DFT results

2H-SiC, +1.12% shear deformation between [0001] and [1-100] by EDIP (force field) -> strain energy per atom 0.578 meV per atom, shear stress 1.591 GPa
ferroelectric LiTaO₃, +0.5% (0001) biaxial strain by PET-MAD-S 1.6 (machine-learned potential) -> strain energy per atom 0.372 meV per atom, avg. in-plane stress (+ = tension) 1.141 GPa
RbAlO₂ (rubidium aluminum oxide) (No. 227), +1.6% biaxial strain parallel to (111), zero out-of-plane strain by PET-OMAD-S (machine-learned potential) -> strain energy per atom 5.858 meV per atom, avg. in-plane stress (+ = tension) 3.459 GPa
TaMo2ReS8 (Pmm2), -1.5% biaxial strain in the (010) plane by PET-OMAD-S+D3(BJ) (machine-learned potential) -> strain energy per atom 7.170 meV per atom, avg. in-plane stress (+ = tension) -4.707 GPa
CoNiF₄ (cobalt nickel fluoride) (No. 65), +3.6% shear deformation between [001] and [010] by PET-OMat-S (machine-learned potential) -> strain energy per atom 2.000 meV per atom, shear stress 1.493 GPa
ordered Ge₁.₅Sn₁.₅N₄ (No. 174), -2.4% (0001) biaxial strain by GGA-PBE -> strain energy per atom 12.41 meV per atom, avg. in-plane stress (+ = tension) -5.509 GPa
MoV₃O₈ (molybdenum vanadium oxide) (No. 12), +1.5% biaxial strain parallel to (001), zero out-of-plane strain by SevenNet-l3i5 (machine-learned potential) -> strain energy per atom 6.743 meV per atom, avg. in-plane stress (+ = tension) 6.518 GPa
Ga5AlN4P2 (P3m1), -4.5% biaxial strain in the (0001) plane by PET-MAD-S 1.6 (machine-learned potential) -> strain energy per atom 48.02 meV per atom, avg. in-plane stress (+ = tension) -13.19 GPa
ZnV₂O₆ (zinc vanadium oxide) (No. 5), +2.25% (001) biaxial strain by MACE-MPA-0 (machine-learned potential) -> strain energy per atom 4.382 meV per atom, avg. in-plane stress (+ = tension) 2.063 GPa
ScPb₂NbO₆ (scandium lead niobium oxide) (No. 25), [010] axis strained uniaxially by +1.6% by TPSS -> strain energy per atom 1.806 meV per atom, axial stress under uniaxial loading (tensile positive) 2.839 GPa
ordered AlAs₀.₅P₀.₅ (No. 156), +1.5% (10-10) biaxial strain by SevenNet-0 (machine-learned potential) -> strain energy per atom 4.264 meV per atom, avg. in-plane stress (+ = tension) 2.049 GPa
ordered Sc₀.₅Al₀.₅N (No. 123), [100] axis strained uniaxially by -1% by GGA-PBEsol -> strain energy per atom 1.561 meV per atom, axial stress under uniaxial loading (tensile positive) -4.605 GPa
ordered CdS₀.₅Se₀.₅ (No. 156), +0.75% (11-20) biaxial strain by MACE-MPA-0+D3(BJ) (machine-learned potential) -> strain energy per atom 0.610 meV per atom, avg. in-plane stress (+ = tension) 0.488 GPa
BaPb₂Zr₃O₉ (barium lead zirconium oxide) (No. 38), [100] axis strained uniaxially by +2% by GGA-PBEsol -> strain energy per atom 3.831 meV per atom, axial stress under uniaxial loading (tensile positive) 4.379 GPa
Si2GeSn (P-6m2), +2.4% biaxial strain in the (0001) plane by PET-MAD-S 1.6 (machine-learned potential) -> strain energy per atom 12.03 meV per atom, avg. in-plane stress (+ = tension) 3.190 GPa
Y3ReB7 (Cmcm), -0.8% biaxial strain in the (001) plane by PET-OMat-S (machine-learned potential) -> strain energy per atom 1.785 meV per atom, avg. in-plane stress (+ = tension) -3.027 GPa
thiospinel CuTi₂S₄, +2% (001) biaxial strain by r²SCAN -> strain energy per atom 5.836 meV per atom, avg. in-plane stress (+ = tension) 2.665 GPa
In₄AsN₃ (No. 215), [111] axis strained uniaxially by +2.25% by GFN1-xTB (tight binding) -> strain energy per atom 1.413 meV per atom, axial stress under uniaxial loading (tensile positive) 1.105 GPa
ordered Na₀.₅Li₀.₅Ta₀.₅Nb₀.₅O₃ (No. 5), +2% biaxial strain parallel to (100), zero out-of-plane strain by SevenNet-l3i5 (machine-learned potential) -> strain energy per atom 5.133 meV per atom, avg. in-plane stress (+ = tension) 2.893 GPa
α-LiAlO₂ (No. 166), +2.4% (0001) biaxial strain by rSCAN -> strain energy per atom 13.79 meV per atom, avg. in-plane stress (+ = tension) 11.78 GPa
ordered W₀.₅Mo₀.₅S₂ (No. 187), +2% biaxial strain parallel to (0001), zero out-of-plane strain by PBE+D3(BJ) -> strain energy per atom 11.88 meV per atom, avg. in-plane stress (+ = tension) 5.487 GPa
ordered Zr₀.₂₅Ti₀.₇₅Si (No. 6), +2% (100) biaxial strain by PET-OMAD-S (machine-learned potential) -> strain energy per atom 10.95 meV per atom, avg. in-plane stress (+ = tension) 5.557 GPa
Bi2ScSbSe2Te4, sheet, +3% biaxial strain in its plane by MACE-MPA-0 (machine-learned potential) -> strain energy per atom 11.34 meV per atom, mean in-plane 2D stress (positive = tensile) 1.795 N/m
ZrTi₂MoSi₈ (zirconium titanium molybdenum silicide) (No. 21), [001] axis strained uniaxially by -2.4% by SevenNet-0 (machine-learned potential) -> strain energy per atom 4.197 meV per atom, axial stress under uniaxial loading (tensile positive) -3.996 GPa